DFT results

r²SCAN gives TaTi₂Zr₃N₆ (space group C2/m, No. 12) a mean Bader charge (Zr) of 1.94 e, a mean Bader charge (Ti) of 1.80 e, a mean Bader charge (Ta) of 2.11 e and a mean Bader charge (N) of -1.92 e.

r²SCAN predicts that Al₃RhTi₁₂ (space group P4/mmm, No. 123) has a mean Bader charge (Ti) of 0.55 e, a mean Bader charge (Rh) of -2.43 e and a mean Bader charge (Al) of -1.38 e.

r²SCAN gives KTlZrF6 (space group P-31c) a mean Bader charge (K) of 0.91 e, a mean Bader charge (Tl) of 0.92 e, a mean Bader charge (Zr) of 2.86 e and a mean Bader charge (F) of -0.78 e.

r2SCAN+rVV10 gives C₁₀H₉AuBrNS (space group P1̄, No. 2) a mean Bader charge (N) of -1.31 e, a mean Bader charge (H) of 0.07 e, a mean Bader charge (Au) of 0.19 e, a mean Bader charge (C) of 0.06 e, a mean Bader charge (S) of 0.32 e and a mean Bader charge (Br) of -0.50 e.

r²SCAN predicts that Au₂RbCs₄H (space group C2/m, No. 12) has a mean Bader charge (Cs) of 0.61 e, a mean Bader charge (Rb) of 0.55 e, a mean Bader charge (Au) of -1.05 e and a mean Bader charge (H) of -0.78 e.

r²SCAN gives HfMg₃Sc₁₂ (space group P4/mmm, No. 123) a mean Bader charge (Sc) of 0.39 e, a mean Bader charge (Mg) of -0.57 e and a mean Bader charge (Hf) of -2.93 e.

r²SCAN predicts that Zn₃AgCuLa (space group P6̄m2, No. 187) has a mean Bader charge (La) of 1.44 e, a mean Bader charge (Cu) of -0.38 e, a mean Bader charge (Ag) of -0.58 e and a mean Bader charge (Zn) of -0.16 e.

r²SCAN gives InScBi₂O₆ (space group R3, No. 146) a mean Bader charge (Bi) of 1.91 e, a mean Bader charge (Sc) of 2.10 e, a mean Bader charge (In) of 1.95 e and a mean Bader charge (O) of -1.31 e.

r2SCAN+U gives Co₄La₂Ba₆O₁₅ (space group Cc, No. 9) a mean Bader charge (Ba) of 1.56 e, a mean Bader charge (La) of 2.12 e, a mean Bader charge (Co) of 1.54 e and a mean Bader charge (O) of -1.32 e.

r²SCAN gives BaLiCsF₄ (space group Cmcm, No. 63) a mean Bader charge (Cs) of 0.89 e, a mean Bader charge (Li) of 0.91 e, a mean Bader charge (Ba) of 1.71 e and a mean Bader charge (F) of -0.88 e.

r²SCAN gives Au₂Pd (space group C2/m, No. 12) a mean Bader charge (Pd) of 0.08 e and a mean Bader charge (Au) of -0.04 e.

r²SCAN predicts that Ti₅BBi₃ (space group P6₃/mcm, No. 193) has a mean Bader charge (Ti) of 1.14 e, a mean Bader charge (B) of -1.72 e and a mean Bader charge (Bi) of -1.32 e.

r²SCAN gives HfCaNa₂H₈ (space group I4̄, No. 82) a mean Bader charge (Na) of 0.85 e, a mean Bader charge (Ca) of 1.52 e, a mean Bader charge (Hf) of 2.13 e and a mean Bader charge (H) of -0.67 e.

r²SCAN predicts that In₃Au₄Ge (space group Pmm2, No. 25) has a mean Bader charge (Au) of -0.69 e, a mean Bader charge (In) of 0.78 e and a mean Bader charge (Ge) of 0.43 e.

r²SCAN gives ZrGe2 (space group Fddd) a mean Bader charge (Zr) of 1.40 e and a mean Bader charge (Ge) of -0.70 e.

r²SCAN gives NpInBaO₆ (space group P3̄1c, No. 163) a mean Bader charge (Ba) of 1.70 e, a mean Bader charge (In) of 2.00 e, a mean Bader charge (Np) of 2.91 e and a mean Bader charge (O) of -1.10 e.

r²SCAN predicts that RuCeSi (space group P4/nmm, No. 129) has a mean Bader charge (Ce) of 1.24 e, a mean Bader charge (Ru) of -0.97 e and a mean Bader charge (Si) of -0.28 e.

r²SCAN predicts that WCa₃O₆ (space group R3̄, No. 148) has a mean Bader charge (Ca) of 1.60 e, a mean Bader charge (W) of 3.15 e and a mean Bader charge (O) of -1.32 e.

r²SCAN gives Ir₆ZrMg₅ (space group Cmmm, No. 65) a mean Bader charge (Mg) of 1.62 e, a mean Bader charge (Zr) of 1.77 e and a mean Bader charge (Ir) of -1.64 e.

r²SCAN gives Ir₃Hf₂Ca (space group P4/mmm, No. 123) a mean Bader charge (Ca) of 1.33 e, a mean Bader charge (Hf) of 1.82 e and a mean Bader charge (Ir) of -1.66 e.

r2SCAN+rVV10 predicts that C17H12BrFN2O2 (space group P-1) has a mean Bader charge (C) of 0.27 e, a mean Bader charge (H) of 0.12 e, a mean Bader charge (O) of -1.24 e, a mean Bader charge (N) of -1.32 e, a mean Bader charge (Br) of -0.10 e and a mean Bader charge (F) of -0.69 e.

r2SCAN+rVV10 gives Sn₂AgSe₃S (space group R3̄m, No. 166) a mean Bader charge (Ag) of 0.39 e, a mean Bader charge (Sn) of 1.30 e, a mean Bader charge (Se) of -0.71 e and a mean Bader charge (S) of -0.87 e.

r²SCAN predicts that SnMg₄ (space group Imma, No. 74) has a mean Bader charge (Mg) of 0.75 e and a mean Bader charge (Sn) of -3.01 e.

r²SCAN gives GaCa₂Ge₃ (space group Fmmm, No. 69) a mean Bader charge (Ca) of 1.39 e, a mean Bader charge (Ga) of -0.34 e and a mean Bader charge (Ge) of -0.82 e.